{"formula": "In1 O1 Se2 Y1", "sg": "P4/nmm", "xc": "DFT-r2SCAN", "energy of formation [eV per atom]": -2.03}
{"formula": "As3 Ga1 In5 Sb3", "sg": "Cm", "xc": "DFT-PBEsol", "volume [Å³ per atom]": 30.4}
{"formula": "Hg3 Mg2 Si4 Sr2 Zn1", "sg": "Cm", "xc": "WC", "density of states within about 0.4 eV of the Fermi level [states/eV per atom]": 0.209}
{"formula": "Mo1 S7 Te1 W3", "sg": "P3m1", "xc": "r2SCAN+D3(BJ)", "hole mass (harmonic mean over directions) [m_e]": 1.144}